First-principles data

chd adsorbed on Ru(0001) precovered with 2.5 acac per nm², 1.59 nm² cell, acac: acetylacetonate, chd: 1,3-cyclohexadiene by r²SCAN+rVV10//rev-vdW-DF2 (remark: the same calculation in rev-vdW-DF2 missed its lab check on clean surfaces) → adsorbate binding energy (negative = attractive) -1.56 eV
clean Cu(100) surface, band of the Mo-O stretch of O bonded to two Cu and Mo (one mode per cell) at the reacting site after the step MoO2Cl2 → MoO2Cl* + Cl*, 1.0 nm² supercell by r²SCAN+rVV10 (remark: such values missed their lab check in r2SCAN+rVV10; the product may have lower forms) → harmonic vibrational frequency 740 1/cm